First-principles data

monoclinic NiZn$_5$O$_6$ (C2/m), +3% [100]/[010] shear strain by r2SCAN meta-GGA -> lowest optical phonon at the zone centre (negative if imaginary) 135.5 cm⁻¹
L12 TiIr3 (Pm-3m), +2% biaxial strain in the (111) plane by MACE-MPA-0 (machine-learned potential) -> lowest optical phonon at the zone centre (negative if imaginary) 107.0 cm⁻¹
trigonal Zn$_3$Cd$_3$S$_2$Se$_4$ (P3m1), uniaxial strain ∥ [1$\bar{1}$00]: +1.6%, transverse dimensions constant by Stillinger-Weber (force field) -> lowest optical phonon at the zone centre (negative if imaginary) 36.28 cm⁻¹
wurtzite InSb (P63mc), +5.4% shear strain between [1-100] and [0001] by PET-OMat-S (machine-learned potential) -> lowest optical phonon at the zone centre (negative if imaginary) 30.65 cm⁻¹
Zn4Cu (I4/mmm), on the lattice of Pt4Cu by r2SCAN meta-GGA -> lowest optical phonon at the zone centre (negative if imaginary) 52.65 cm⁻¹
wurtzite zinc(II) sulfide, +6.75% [1$\bar{1}$00]/[0001] shear strain by Stillinger-Weber (force field) -> lowest optical phonon at the zone centre (negative if imaginary) 97.81 cm⁻¹
CuAuSn (I4/mmm), +1.5% biaxial strain in the (001) plane, other dimensions held by DFT (PBEsol) -> lowest optical phonon at the zone centre (negative if imaginary) 21.56 cm⁻¹
hexagonal caesium bromide (CsBr) (P6$_3$/mmc) by DFT (PBEsol) -> lowest optical phonon at the zone centre (negative if imaginary) 40.38 cm⁻¹
Nb2Ni (I4/mcm), +1.6% biaxial strain in the (100) plane by DFT (PBEsol) -> lowest optical phonon at the zone centre (negative if imaginary) 98.10 cm⁻¹
D022 Pt$_3$V (I4/mmm), +1.5% axial strain in the [110] direction by MEAM (force field) -> lowest optical phonon at the zone centre (negative if imaginary) 117.4 cm⁻¹
rhombohedral NiCdC$_2$O$_6$ (R$\bar{3}$) by HSE06 hybrid DFT -> lowest optical phonon at the zone centre (negative if imaginary) 137.5 cm⁻¹
tetragonal cobalt diantimonide (CoSb$_2$) (I4/mcm) by r2SCAN meta-GGA -> lowest optical phonon at the zone centre (negative if imaginary) 62.92 cm⁻¹